crystal; symmetry; system; method; atomic volume [Å³/atom]
HgZnMg2S4; P-42m, #111; -; PET-OMat-S (machine-learned potential); 23.2
Al2VTi; P4/mmm, #123; -; r2SCAN meta-GGA; 15.0
Al2Zn3S5Se; R3, #146; under biaxial strain of -0.5% in the (0001) plane; MACE-MPA-0 (machine-learned potential); 21.8
Na2GeN2; I4/mmm; +1.5% biaxial strain in the (100) plane; r2SCAN meta-GGA; 16.7
Cu3MgB; Pm-3m, #221; -; DFT-LDA; 12.0
In2ScN3; P-3m1, #164; under biaxial strain of -0.5% in the (0001) plane; DFT (PBEsol); 12.0
CdMgSTe; P3m1, #156; -; HSE06 hybrid DFT; 29.1
AgPt2Ga; I4/mmm; -; mBEEF; 14.9
CuPtBa; P-6m2, #187; -; r2SCAN meta-GGA; 24.7
GaAlSrPo4; I222, #23; -; r2SCAN meta-GGA; 36.3
ZnGeO3 ilmenite; -; -; DFT (PBEsol); 9.9
In3NaP2Te2; P-4m2, #115; -; DFT (PBEsol); 30.9
Au3Si; I4/mcm, #140; -; PET-OMAD-S (machine-learned potential); 16.5
GaHg2AgTe4; I-42m, #121; -; DFT (PBEsol); 32.1
Li2CdGeS2Te2; Fmm2; -; HSE06 hybrid DFT; 25.8
Al3Ga2Zr; P-4m2, #115; -; HSE06 hybrid DFT; 18.1
B2PAs; P-4m2, #115; -; GFN1-xTB (tight binding); 12.5
WMoGe2Si2; C2/m, #12; -; HISS; 13.9
ZrBi2CaO6; R3, #146; -; r2SCAN meta-GGA; 15.1
Al2La2Se; R-3m, #166; -; mBEEF; 26.8
MgPb4S5; R-3m, #166; at p = 0.5 GPa; HSE06 hybrid DFT; 24.5
MgTi2Pt3; P4/mmm; -; r²SCAN+D3(BJ); 15.1
GaIn4As5; Imm2, #44; -; PET-OMat-S (machine-learned potential); 28.4
HgMgTe2; P3m1, #156; -; SG4; 33.9
Sc6TeS12; R-3, #148; -; SOGGA; 20.0
Mg2CdZn2Te5; R3m; -; PBEsol0; 31.1
AlCdCuTe3; Cm, #8; -; DFT (PBEsol); 29.1
W3Ge4; I4/mmm; -; TM; 14.9
NbTa2Ge6; C222, #21; -; DFT (PBEsol); 15.8
CdLu; R-3m, #166; -; PET-OMat-S (machine-learned potential); 24.8
PdMoHf2; P4/mmm, #123; -; rev-vdW-DF2; 17.9
TaPt; P4/nmm; -; r2SCAN meta-GGA; 16.7